GGA-PBEsol gives platinum monobismuthide (PtBi) (space group P63/mmc) (with the lattice vectors of MnBi) an electronic density of states near the Fermi level (within about 0.2 eV) of 0.444 states/eV per atom and a Fermi velocity averaged over the Fermi surface of 8.934 10⁵ m/s.